First-principles data

compound, space group, case, method, remark, result
CoIr₂Sc₃(010), "Cmmm, no. 65", t_film = 20.1 Å, PBEsol, -, density of states within about 0.2 eV of the Fermi level 0.569 states/eV per atom; spin polarisation near the Fermi level -0.58 %; largest spin moment on one atom 0.424 μB
Cd₄HgSeTe₄(010), "Cm, no. 8", t_film = 6.8 Å, LDA, -, surface energy 0.35 J/m²
Y2Fe3Al, R-3m, "neutral Y vacancy, 24-atom cell", r2SCAN, -, density of states within about 0.4 eV of the Fermi level 0.897 states/eV per atom; spin polarisation near the Fermi level -40.33 %; largest spin moment on one atom 2.694 μB
Cd₂Se₃Zn(010), "Imm2, no. 44", t_film = 18.9 Å, HSE06, -, surface energy 0.32 J/m²
As₄NiPd₂PtY₄, "Pm, no. 6", -, PBEsol, -, calculated band gap 0.00 eV
Al₃CoPd₂, "P4/mmm, no. 123", -, HSE06, -, net moment 0.22 μB per atom
Bi₂Pd₅Sr(001), "Immm, no. 71", t_film = 17.2 Å, r2SCAN+SOC, doubtful: it includes the strain energy of another functional's geometry, surface energy 0.88 J/m²
Ag₉Cu(101), "P4/mmm, no. 123", t_film = 11.3 Å, r2SCAN, -, density of states within about 0.2 eV of the Fermi level 0.269 states/eV per atom
Ga₂Gd(112̄0), "P6/mmm, no. 191", t_film = 8.4 Å, HSE12s, -, net moment 2.53 μB per atom
Ge₂PtZr₂, "P4/mbm, no. 127", "neutral Pt_Ge center, 30-atom supercell", HISS, "doubtful: the average over energy may be far from the value at the Fermi level itself, and can even change the other way", density of states within about 0.4 eV of the Fermi level 0.287 states/eV per atom
Pb₃S₂Sn₂Te₃, "Cm, no. 8", -, PBEsol, without LO-TO splitting, top optical phonon 205 cm⁻¹
Co₄Ir, "I4/mmm, no. 139", -, LDA, doubtful: it includes the strain energy of another functional's geometry, energy of formation 0.07 eV per atom
La2Cu3Ga4Ge, P-4m2, "neutral Ge-on-Cu antisite (4-fold site), 40-atom cell, from the pure elements", LDA, doubtful: it includes the strain energy of another functional's geometry, defect formation energy -0.29 eV
VGeO4, I41md, -, MGGAC, -, hole mass (harmonic mean over directions) 4.420 m_e; largest spin moment on one atom 1.038 μB; median energy of the optical transitions 6.214 eV
Ca₄Pd₃Rh, "P4/mmm, no. 123", -, LDA, -, density of states within about 0.4 eV of the Fermi level 0.410 states/eV per atom
N₂SZr₃, "P6₃/mmc, no. 194", "neutral Nᵢ center, pure-element reservoirs, 48-atom supercell", r2SCAN+rVV10, -, defect formation energy 1.81 eV
AsBaBiCaCd(110), "Cmc2₁, no. 36", t_film = 8.9 Å, r2SCAN, -, calculated band gap 0.98 eV
Sr2Zr3O8, C2/m, "(110) surface, 16.9 Å film", BEEF-vdW, -, ionization potential 5.85 eV
Bi₂CoTi₄(101), "I4/mcm, no. 140", t_film = 4.4 Å, HSE06, doubtful, calculated band gap 0.28 eV
GaAl4P2As3, Imm2, "(100) surface, 4.0 Å film", PBEsol, -, ionization potential 5.64 eV
CaGa₂Sr, -, "(010)-oriented film, approximately 8 Å thick, indexed in the unit cell of the ordered structure", vdW-DF-C09, -, work function 2.03 eV
AlAsInSb, "Pm, no. 6", "P_Sb center (next to 1 Al and 3 In), 1-in-6 replacement", r2SCAN, -, lattice constant a 7.439 Å; lattice constant b 4.301 Å; lattice constant c 10.51 Å; mean distance from the doped site to its 4 nearest neighbours 2.534 Å; change in volume per atom -2.705 %
Al₅Ga, "P6̄m2, no. 187", -, r2SCAN, -, energy of formation 0.06 eV per atom
Al₃BaMn, "Pm3̄m, no. 221", "K_Ba center, 1-in-8 replacement", HSE06, doubtful: it includes the strain energy of another functional's geometry, substitution energy 1.50 eV
Al₂In₃P₃Sb₂(112̄0), "R3m, no. 160", t_film = 4.2 Å, r2SCAN, -, electron affinity 3.65 eV
Fe₄InTa, "F4̄3m, no. 216", "neutral V_In center, 24-atom supercell", PBEsol, -, density of states within about 0.4 eV of the Fermi level 0.862 states/eV per atom; spin polarisation near the Fermi level -1.40 %; net spin moment of the cell 24.06 μB; largest spin moment on one atom 1.868 μB
GaNiTa, "P6̄2m, no. 189", -, r2SCAN, -, volume 14.1 Å³ per atom
pyrite-type O₂Sn, "Pa3̄, no. 205", -, r2SCAN, doubtful, extinction coefficient at 589 nm 0.220
AlMg₆Zn, "P6̄m2, no. 187", "Sn_Al center, 1-in-6 replacement", r2SCAN+SOC, -, density of states within about 0.4 eV of the Fermi level 0.353 states/eV per atom
CaK₂O₄Sn, "P2/m, no. 10", "neutral V_K center (site 1 of 2), 32-atom supercell", r2SCAN, -, net spin moment of the cell 0.999 μB; largest spin moment on one atom 0.117 μB
Ca₂I₆Mn, "R3̄, no. 148", -, LDA, doubtful, hole mass (harmonic mean over directions) 2.887 m_e
Al₇Cd₆GaPt₂Sr₄, "I4̄2m, no. 121", -, PBEsol, -, energy of formation -0.36 eV per atom